DFT (PBEsol) predicts that PtTe2 in Fd-3m, no. 227 has a polycrystalline longitudinal sound velocity of 2.413 km/s, a polycrystalline shear wave velocity of 1.262 km/s and an elastic Debye temperature θ_D of 137.6 K.
DFT (PBEsol) gives BiTlF6 in R-3, no. 148 (+2.4% biaxial strain parallel to (10-10), zero out-of-plane strain) (remark: without LO-TO splitting) a highest-frequency Γ mode without LO–TO splitting of 502 1/cm.
DFT-LDA predicts that D022 VAl3 (biaxial ε_∥ = -0.5%, (110) plane) has a lowest Γ-point phonon frequency excluding acoustic modes (imaginary reported as negative) of 227.6 1/cm.
Measurements on unstrained MgO (magnesia, Fm-3m) find a band gap of 7.8 eV. hybrid DFT (HSE06) gives MgO in P42/mnm, no. 136 (under uniaxial strain of -1.5% in the [110] direction, other dimensions fixed) a calculated smallest direct gap of 5.101 eV.